DFT results

clean ruthenium (0001) surface, ordered monolayer of the sulfonic acid C10H5F17O3S (R-SO3H → RSO3* + ½ H2, R = 1H,1H,2H,2H-perfluorodecyl) by BEEF-vdW on rev-vdW-DF2 geometries (remark: not checked against measurements; a small difference, which magnifies errors) => grafting energy per additional molecule between grafting densities of 2.27 and 2.65 nm⁻² (negative = favourable) -3.5 eV, grafting energy per additional molecule between grafting densities of 2.65 and 3.17 nm⁻² (negative = favourable) -2.6 eV
the reaction MoO2NBr* → MoO2Br* + N* on Mo/N-terminated β-Mo2N(001) by harmonic transition-state theory on RPBE//rev-vdW-DF2 => 200 °C forward rate constant, log10(k/s⁻¹) 4.5, 300 °C forward rate constant, log10(k/s⁻¹) 6.0, 400 °C forward rate constant, log10(k/s⁻¹) 7.1, log₁₀(k_−1/s⁻¹), reverse step, per site with θ = 1 for each reacting adsorbate, T = 300 °C 3.6
monoclinic ZrO2(-111) hydroxylated to 4.5 bridged OH groups/nm², Zr atom (bonded to 4 N, and to 2 O of the surface) of intact adsorbed Zr(NMe2)4, surface concentration Γ = 0.75 nm⁻² by HSE06 ΔSCF on r2SCAN+rVV10 geometries (remark: its lab check passed, but had no case like this; its calibration, in a metal, may not carry over; a bond of the surface opens; less sure for a transition metal in a compound) => Zr 3d5/2 core-level binding energy (CLBE, from the surface's pre-adsorption vacuum level, aligned to one measured peak) 185.57 eV
ZrO2/SiO2 on Si(001), interstitial O (charge -2; 3.2 Å into the amorphous ZrO2 from the SiO2/ZrO2 interface nearest the channel's lower face; nearest its centre are O at 0.0 Å, Zr at 2.0 Å and Zr at 2.2 Å) in a stack by PBEsol on HSE06 geometries (remark: atoms' shifts narrowly missed their lab check; one small model of the interface; includes a wider rearrangement of the stack) => initial-state Zr 3d binding energy shift due to the defect, for a single atom 2.0 Å from the defect centre -0.12 eV, initial-state Zr 3d binding energy shift due to the defect, for a single atom 2.2 Å from the defect centre 0.16 eV, initial-state Zr 3d binding energy shift due to the defect, for a single atom 2.3 Å from the defect centre 0.18 eV, initial-state O 1s binding energy shift due to the defect, for a single atom 2.5 Å from the defect centre -0.44 eV, defect-induced ΔEB(O 1s) (initial state, one atom 2.6 Å from the defect center, lower of 2 distinct values there) -0.29 eV, defect-induced ΔEB(O 1s) (initial state, one atom 2.6 Å from the defect center, higher of 2 distinct values there) -0.06 eV
indium gallium oxide (amorphous, 2 In per 1 Ga), O atom (neighbours Ga at 1.90 Å (which has 4 O), In at 2.12 Å (6 O), In at 2.17 Å (6 O), In at 2.26 Å (6 O)), quenched sample no. 6, free of defects, convolved with a 1 eV broadening function, energies calibrated on the observed peak of ZnO by r2SCAN with a full core hole (remark: not checked against measurements; a learned potential made the glass) => X-ray absorption cross-section σ at O K-edge peak 1 of 3 1.28 Mb, maximum cross-section σ_max of O K-edge absorption peak 2 of 3 1.10 Mb, σ_peak (O K-edge XAS, peak 3 of 3) 0.38 Mb
substrate-free ZrO2 film 6 cation layers thick, cut parallel to the (001) plane of the monoclinic P21/c crystal, 2×1 surface cell, unpassivated surfaces, 2 Gd_Zr and 1 V_O per 54 Å² supercell, dopants in the central layers of the slab by LDA on r2SCAN+rVV10 geometries (remark: not checked against measurements; includes the doped film's leaving its phase) => solution energy with chemical potentials set by bixbyite-type Gd2O3 and m-ZrO2 -0.034 eV per Gd, unsigned change in vacuum-level step relative to the undoped film 0.03 eV
α-quartz SiO2(0001) with 9.7 geminal silanols per nm² plus 5.6 HF per nm², one impact of a neutral 25 eV Ar atom, normal incidence, aimed 0.1 Å from the highest Si atom, on a line passing 0.63 Å from O 3.1 Å above the top and 0.63 Å from H 2.6 Å above the top, slab at 0 K, depth measured below the host's highest atom, negative above it by r2SCAN molecular dynamics (remark: the total energy wasn't well conserved; one trajectory, not a mean) => instantaneous projectile kinetic energy (t = 1.2 fs) 25.00 eV, instantaneous projectile kinetic energy (t = 7.1 fs) 24.82 eV, instantaneous projectile kinetic energy (t = 13 fs) 23.22 eV, instantaneous projectile kinetic energy (t = 20.4 fs) 14.01 eV, instantaneous projectile kinetic energy (t = 30.3 fs) 7.31 eV, instantaneous projectile kinetic energy (t = 41.2 fs) 5.95 eV
amorphous Ga2O3, Ga atom (neighbours O at 1.92, 1.93, 2.00 and 2.09 Å; H at 1.56 Å; nearest metal Ga at 2.92 Å; 1.56 Å from the defect) at an O vacancy with one H 3.0 Å away (charge -1; as H on metal; the missing O was bonded to 3 Ga; the metals nearest to the vacant site are Ga at 1.0 Å, Ga at 1.8 Å, Ga at 2.5 Å, Ga at 3.0 Å and Ga at 3.2 Å) by HSE06 on r2SCAN geometries (remark: such values missed their lab check; a learned potential made the glass; metals trap two of the electrons; includes a lasting rearrangement of the glass) => ⁷¹Ga quadrupole coupling C_Q (eQV_zz/h) -27.8 MHz, quadrupolar asymmetry 0.10
GaSb (gallium antimonide) (F-43m), recoil event initiated on the antimony sublattice, 4-fold coordinated by Ga, 144 atoms in the cell, 0 K, knock-on direction ≈3° from [100] and 52° from an outward bond vector, Ga atom 4.7 Å ahead and 2.0 Å off that line, one run with recoil energy 13.1 eV by r2SCAN molecular dynamics => instantaneous KE of the primary recoil (t = 7.68 fs) 12.54 eV, instantaneous KE of the primary recoil (t = 10.2 fs) 12.14 eV, instantaneous KE of the primary recoil (t = 15.39 fs) 11.12 eV, instantaneous KE of the primary recoil (t = 23.66 fs) 9.32 eV, instantaneous KE of the primary recoil (t = 35.94 fs) 7.30 eV, instantaneous KE of the primary recoil (t = 53.35 fs) 5.75 eV
solid Fe(C18H26Si) (C18H26Si has SMILES CC1(C)C=C[C-]([Si](C)(C)[C-]2C=CC(C)(C)C=C2)C=C1), molecular crystal, space group P21/c, Z = 4 in the primitive cell by r2SCAN+rVV10//rev-vdW-DF2 (remark: the same calculation in rev-vdW-DF2 missed its lab check on differences between like compounds) => static sublimation energy without vibrational contributions 109.3 kJ mol⁻¹, molar enthalpy of sublimation at T = 298 K, taken as the electronic sublimation energy minus 2RT 104.4 kJ mol⁻¹
a Ga vacancy near the interface of pseudomorphic Al0.25Ga0.75N on GaN(0001), 3.6 Å into the GaN from interface 1, the Ga face, (0001), of GaN against Al0.25Ga0.75N, at a site bonded to 4 N by HISS (remark: one site in one model; the same calculation in HSE06 missed its lab check) => U_eff (q = -1) 0.50 eV, U_eff (q = -2) 0.42 eV
Zn3MgSe4 (P-43m), Gd at the Zn position, atomically ordered alloy by DD-RSH-CAM (remark: this method missed its lab check) => upper limit of the stable charge-state range 1 e, lowest stable defect charge state 0.00 e
antipolar o-ZrO2 (Pbca) with 12.5% of cation sites occupied by La and 6.25% by Mo, σ = 0, single SQS configuration, Zr26La4Mo2O64 by r2SCAN+rVV10 => average Bader charge of La 2.16 e, average Bader charge of Zr 2.68 e, average Bader charge of Mo 2.83 e, average Bader charge of O -1.31 e
ZnSe (zinc selenide), N at the Se position neighboring a Se vacancy, charge -1, atom: N with 4 Zn at 1.91 to 1.98 Å, part of the defect by PBEsol ΔSCF on r2SCAN geometries (remark: such values missed their lab check) => N 1s XPS chemical shift vs. N on the Se site (q = -1) 0.12 eV
wurtzite AlN (P63mc), B on Al's site next to C on N's site, charge +2, Cs symmetry, atom: the defect's B, with 2 N and 1 C as neighbours by r²SCAN => on-site IFC along the stiffest principal axis (rest of the lattice fixed) 38.2 eV/Å², on-site IFC (intermediate axis, other atoms fixed) 26.6 eV/Å², minimum principal value of the onsite force-constant tensor Φii (all other atoms clamped) 15.1 eV/Å²
Hf(NH2)(HF)F2 adsorbed on Hf/N-terminated HfN(100) by rev-vdW-DF2 (remark: some starts fell apart, so it may be short-lived) => shortest Hf–N bond length between adsorbate and surface 2.08 Å, shortest Hf-Hf bond length at the adsorbate/surface interface 3.02 Å, shortest F–Hf bond length between adsorbate and surface 2.16 Å, shortest N–Hf bond length between adsorbate and surface 2.34 Å, d_max(Hf-F) within the adsorbate 2.36 Å, F-H bond length of the adsorbed species 0.97 Å
a bilayer of GaSe-type Ga2SSe (S-Ga-Ga-Se from the bottom) on GaSe in AbbA CbbC stacking, sites lettered from the bottom, anions in capitals, strained to a common lattice by rev-vdW-DF2 (remark: not checked against measurements; sensitive to the choice of valence shells) => stacking energy relative to AbbA BaaB -3.74 meV per unit cell, perpendicular distance between facing atomic planes of neighbouring layers 3.121 Å
bare NiO(100), etch step CH3F(g) → CH3 (on 1 Ni) + F (on 1 Ni) (CH3F breaking its C-F bond), 1.38 nm² cell by r2SCAN+rVV10 (remark: no Hubbard U) => Bader charge of the reacting Ni atom in the activated complex 1.39 e, Bader charge of the reacting O atom in the activated complex -1.22 e, Bader charge of the reacting C atom in the activated complex 0.00 e, Bader charge of the reacting F atom in the activated complex -0.66 e
gallium zinc oxide (amorphous, 1 Ga per 2 Zn), O atom (bonded to 1 Ga and 2 Zn; 3.78 Å from the defect) at an O vacancy with one H 3.8 Å away (charge -1; as H on metal; the missing O was bonded to 2 Ga and 1 Zn; the metals nearest to the vacant site are Zn at 1.7 Å, Ga at 1.8 Å, Zn at 2.1 Å, Zn at 2.4 Å and Zn at 2.8 Å) by LAK on r2SCAN geometries (remark: such values missed their lab check; a learned potential made the glass; metals trap two of the electrons, and in HSE06 such forms are almost never as stable as charge +1) => electric quadrupole coupling constant C_Q of the O-17 nucleus 4.94 MHz
transition state of the gas-phase abstraction Cu(hfac)(cod) + H → Cu(cyclo[CH2CH2CHCHCH2CHCHCH])(hfac) + H2, doublet path; cod: 1,5-cyclooctadiene, hfac: hexafluoroacetylacetonate by ωB97X-D3(BJ) => C···H separation in the bond undergoing cleavage 1.27 Å, order of the breaking carbon-hydrogen bond from Mayer analysis 0.58, H–H bond-forming distance 1.03 Å, MBO of the forming H–H bond 0.40
Si-O bond breaking by HF2⁻(aq) in SiO2 modeled as a Si(OH)2F-OSiH3 cluster, associative attack at 1 molar etchant, with 2 more water molecules included explicitly by LC-ωPBE-D3(BJ)/SMD//B3LYP-D4 (remark: this method missed its lab check; the change with temperature is unreliable; rough, as its top isn't a saddle) => log10 of the Eyring rate constant per bond (s⁻¹) at 80 °C and 1 M etchant 5.8
amorphous InGaZnO4 with 6.9 OH per nm², surface O atom (bonded to Ga and In, and to Sn of the adsorbate; 0.4 Å below the adsorbate-free surface's top heavy atom) beside the adsorbed product of the step O-SnMe(NMe2)2* + H2O → O-SnMe(NMe2)(OH)* + HNMe2 (earlier: SnMe(NMe2)3 binds at O-H and loses NMe2 as HNMe2), coverage 0.86 per nm² by PBEsol ΔSCF on r2SCAN+rVV10 geometries (remark: its lab check passed, but had no case like this; one small patch, and a learned potential made the glass; the surface is metastable, as it has a lower form; the product may have lower forms) => O 1s core-level binding energy (CLBE, from the surface's pre-adsorption vacuum level, aligned to one measured peak) 535.12 eV, O 1s CLS relative to the substrate component 0.47 eV
a shorted capacitor of wurtzite Al0.67Sc0.33N (0001) between Pt(111) electrodes, 8 cation planes thick, ordered alloy with zigzag chains of the rarer cation, fcc Pt strained to fit the film, abrupt single-domain model, with Mo in place of the metal of the electrode's first plane at its top interface, polarized away from the top interface by r2SCAN+rVV10 (remark: not checked against measurements; an electrode reconstructed) => shift of the top interface's electron barrier from the unmodified interface's -1.08 eV
the reaction AlF* + H* → Al* + HF* on Pt(111) by harmonic transition-state theory on r2SCAN+rVV10//rev-vdW-DF2 (remark: the same calculation in rev-vdW-DF2 missed its lab check on barriers; no saddle, and the path may rise further) => log10 of the forward rate constant in s⁻¹ at 200 °C, per site at unit coverages -13.5, log10 of the forward rate constant in s⁻¹ at 300 °C, per site at unit coverages -8.3, log10 of the forward rate constant in s⁻¹ at 400 °C, per site at unit coverages -4.8, log₁₀(k_−1/s⁻¹), reverse step, per site with θ = 1 for each reacting adsorbate, T = 300 °C 13.1
AlTi2C (P6_3/mmc), interstitial Rh diffusion by RPBE on r2SCAN geometries (remark: not checked against measurements) => activation energy for migration within the (001) plane 0.47 eV, upper bound on the migration barrier for three-dimensional diffusion 7.51 eV, highest saddle-point energy along the Rh diffusion path relative to bulk Rh 0.33 eV
CoCl2* on Al/Co-terminated CoAl(110) precovered with 6.6 Cl*/nm², periodic surface cell of 0.91 square nanometres by rev-vdW-DF2 => adsorbate net charge from Bader charge analysis -0.74 e, adsorption-induced work function change 0.38 eV, upper end of the adsorbate's harmonic vibrational spectrum 405 cm⁻¹
hydrogen-terminated silicon (110) with one hydrogen atom on every surface atom, band of the antisymmetric deformation of CH3 bonded to Si (6 modes per cell) at the reacting site after the step Si-H* + SiMe3(NMe2) → Si-SiMe3* + HNMe2, slab model with a cell area of 1.3 nm² by GGA-PBEsol (remark: not checked against measurements; the product may have lower forms) => IR band intensity per simulation cell (electric field along the surface normal) 5.2 km/mol
indium zinc oxide (amorphous, 2 In per 1 Zn), In atom (bonded to 5 O; to 6 O without the defect; 3.41 Å from the defect) at an O vacancy holding one H (charge +1; as H on metal; the missing O was bonded to 3 In; nearest metals In at 2.1 Å, In at 2.2 Å, In at 2.5 Å, Zn at 3.1 Å and Zn at 3.1 Å) by r²SCAN (remark: not checked against measurements; a learned potential made the glass; without the cell's charged background, about 0.2 eV higher per unit of positive charge; with the core hole its sign may differ) => initial-state In 1s core-level binding energy shift relative to the In average in the defect-free film 0.43 eV, In 1s binding energy shift in the initial-state approximation, relative to the same atom without the defect 0.23 eV
the aqueous cleavage of the Si-O bond of Si(OH)3-OSi(NH2)3 (a cluster model of silicon oxynitride) by HF with H3O⁺, 3 further explicit waters, etchant at 1 mol/L, its parts already together, associative path by r2SCAN-D4/SMD//B3LYP-D4 (remark: this method missed its lab check; the change with temperature is unreliable) => decadic logarithm of the Eyring–Polanyi rate per bond in s⁻¹ at 80 °C with the pre-formed etchant complex at 1 mol dm⁻³ 7.7
monoclinic hafnium oxide, Al at the Hf position neighboring Nb at the Hf position, charge 0, atom: O with 1 Al at 2.02 Å, 1 Nb at 2.05 Å and 1 Hf at 2.13 Å, 2.0 Å from the defect by r2SCAN ΔSCF (remark: such values missed their lab check) => O 1s core-level shift relative to the same site in the perfect crystal -0.03 eV, O 1s core-level shift with respect to the site-averaged pristine bulk value -0.27 eV, initial-state component of the oxygen 1s XPS chemical shift, referenced to the same crystallographic site in the defect-free host 0.20 eV, final-state term of the O 1s CLS (referenced to the equivalent site in the defect-free bulk) -0.23 eV
CaF2 (Fm-3m), Cl migration by the interstitial mechanism, path: the lowest for long-range travel, charge +1 by HSE (remark: not checked against measurements) => diffusion barrier 1.04 eV, ΔVm (> 0 if the migration barrier rises under compression) -2.0 Å³, biaxial strain sensitivity of the activation energy for migration, (001) plane, tension positive, signed minimum over orientations -3 meV/%, highest slope of migration energy vs. tensile biaxial strain in the (001) plane among hop orientations 25 meV/%, minimum strain derivative of the migration barrier over orientations, uniaxial stress along [110] (tensile strain positive) -28 meV/%, upper limit over orientations of the slope of hopping barrier versus tensile strain, uniaxial loading along [110] 41 meV/%
Cl-modified Mo(100) (5.1 Cl nm⁻² added to the bare surface), recoil ejection of MoCl from the surface, outward normal recoil on the MoCl moiety as a whole, bridging ligands shared with neighbours included, surface coordination 9 Mo-Mo/1 Cl-Mo, Mo 2.12 Å down from the highest atom, 0.79 nm² surface cell, 0 K, 8.187 eV, one trajectory by r2SCAN molecular dynamics => maximum attractive force on the departing MoCl 4.23 eV/Å, MoCl displacement along the outward normal at peak force 0.79 Å, θ of ejected MoCl (from the normal, on clearing the surface) 41 °, translational kinetic energy of MoCl parallel to the surface at the moment of escape 0.28 eV, internal (rotational + vibrational) kinetic energy of the ejected MoCl as it comes clear 0.28 eV, kinetic energy of the substrate when the MoCl group clears the surface 0.27 eV